Simulation summary

Task: estimate the r²SCAN on HSE06 geometries result for S on O's site next to interstitial Cu in monoclinic HfO2 (P21/c) (charge 0, spin 1/2, on the O site with 3 Hf at a mean 2.08 Å, about C1 symmetry) (remark: this charge is never the stable one).
Answer: net spin magnetization summed over all Cu sites 0.28 electrons, net spin magnetization summed over all Hf sites 0.35 electrons, net spin magnetization summed over all O sites 0.37 electrons and net spin magnetization summed over all S sites 0.01 electrons